| compound | symmetry | case | functional | remark | result |
|---|---|---|---|---|---|
| Mg2ZnBi2 | Ibam, no. 72 | - | r2SCAN+rVV10 | - | r.m.s. amplitude of vibration of bismuth parallel to the a axis at 298 K 0.138 Å; b-axis RMS displacement of Bi at 298 K 0.119 Å; √⟨u_c²⟩ of Bi at 298 K 0.128 Å |
| Ca5FeSi6O18 | P-1, no. 2 | - | r2SCAN+U | - | phonon contribution to the Helmholtz free energy (T = 50 K) 85 meV atom⁻¹; phonon contribution to the Helmholtz free energy (T = 100 K) 84 meV atom⁻¹; phonon contribution to the Helmholtz free energy (T = 200 K) 76 meV atom⁻¹; phonon contribution to the Helmholtz free energy (T = 298 K) 63 meV atom⁻¹; phonon contribution to the Helmholtz free energy (T = 600 K) -12 meV atom⁻¹; phonon contribution to the Helmholtz free energy (T = 1000 K) -164 meV atom⁻¹ |
| CsRbAuSb | P21/m, no. 11 | at 300 K | r2SCAN+rVV10 | - | phonon frequency below which 50% of the heat is carried 19 1/cm; phonon frequency below which 90% of the heat is carried 60 1/cm |
| TbCoO3 | Pnma, no. 62 | at 600 K | r2SCAN+U | - | phononic part of the thermal conductivity for heat flow along the crystallographic a axis 4.5 W/(m K); b-axis lattice thermal conductivity 4.7 W/(m K); phonon thermal conductivity parallel to c 4.7 W/(m K) |
| Y2O2(CN2) | P-3m1, no. 164 | holes | HSE06+SOC | - | (S²σ/τ)_max at T = 300 K 18 ×10¹⁰ W/(m K² s); (S²σ/τ)_max at T = 600 K 37 ×10¹⁰ W/(m K² s); (S²σ/τ)_max at T = 900 K 50 ×10¹⁰ W/(m K² s) |
| InGa2Sb3 | Cc, no. 9 | - | r2SCAN+SOC | The undoped crystal's own electrons and holes change the coefficient by 10 μV/K or more up to 10¹⁸ per cm³ at 300 K, up to 10¹⁹ at 600 K and up to 10¹⁹ at 900 K, and the second set's often at heavier doping and lower temperature too. Those values, of which some even have their sign reversed, hang on the gap, and on giving electrons and holes the same relaxation time. r2SCAN usually makes a gap too narrow. HSE06 gives these bands a gap of 0.40 eV | intrinsic carrier concentration at 300 K 5.5e+16 cm⁻³; intrinsic carrier concentration at 600 K 5.9e+17 cm⁻³; intrinsic carrier concentration at 900 K 2.9e+18 cm⁻³ |
| LaTaO4 | C2/c, no. 15 | at 300 K | r2SCAN | - | median free path ℓ of the phonons that carry heat 12 nm; median velocity of the phonons responsible for heat conduction 2.5 km/s; median heat-carrier lifetime 4.9 ps |
| Gd2OSeF2 | P63/m, no. 176 | - | r2SCAN | - | largest phonon frequency in the Brillouin zone 529 1/cm; mean vibrational frequency 230 1/cm; Debye characteristic temperature from the first moment of the phonon spectrum 441 K; largest frequency gap in the phonon band structure 0 1/cm; zero-point vibrational energy 42.7 meV atom⁻¹; c_v at 298 K 0.296 J g⁻¹ K⁻¹ |